Simulation summary

Rb₂CuV₂O₄(PO₄)₂ [P2₁/c, No. 14] / hybrid DFT (HSE06) / calculated least direct gap: 4.22 eV
Na5GeP3 [P21/c] / hybrid DFT (HSE06) / calculated least direct gap: 1.86 eV / calculated band gap with spin-orbit coupling: 1.75 eV
C12H8Cl2N2Pb [C2/c] / hybrid DFT (HSE06) / calculated least direct gap: 3.21 eV / calculated band gap with spin-orbit coupling: 3.17 eV / calculated least direct gap with spin-orbit coupling: 3.17 eV
Rb₂Ag₂ZrSe₂S₂ [C2, No. 5] / hybrid DFT (HSE06) / calculated least direct gap: 3.18 eV / calculated band gap with spin-orbit coupling: 2.75 eV
Rb₂NiAs₂ [Cmcm, No. 63] / hybrid DFT (HSE06) / calculated least direct gap: 1.60 eV / calculated band gap with spin-orbit coupling: 1.56 eV
Bi(HSeO₃)(SeO₃) [Cmc2₁, No. 36] / hybrid DFT (HSE06) / calculated least direct gap: 5.22 eV / calculated band gap with spin-orbit coupling: 4.49 eV / calculated least direct gap with spin-orbit coupling: 4.65 eV
K₄TeO₅ [I4, No. 79] / hybrid DFT (HSE06) / calculated least direct gap: 3.55 eV / calculated band gap with spin-orbit coupling: 3.50 eV / calculated least direct gap with spin-orbit coupling: 3.55 eV
SrZnPBr [R-3m, No. 166] / hybrid DFT (HSE06) / calculated least direct gap: 1.83 eV / calculated band gap with spin-orbit coupling: 1.82 eV